{"compound": "Co on the Al sublattice at the Σ5 (310)[001] symmetric tilt GB of Cu3Au-type Al3Sc", "system": "replacing the most tightly squeezed aluminum atom, one solute atom for every 1.06 nm²", "method": "r²SCAN", "remark": "not checked against measurements", "ΔE_seg from a substitutional site in bulk Al3Sc (negative = attractive) [eV]": -0.58}
{"compound": "Al-site Co at the commensurate Al3Sc(111)/TaN(0001) heterointerface, with TaN in the WC structure type and N-terminated", "system": "1 solute per 0.87 nm², 1:4 surface unit cell match, twist angle 0°, TaN strain -1.6% and -1.6%", "method": "GGA-PBEsol", "remark": "not checked against measurements; an idealized interface, with no sites tried inside the TaN", "solute segregation energy to the energetically preferred site from a substitutional site in bulk Al3Sc (negative if bound) [eV]": -0.12}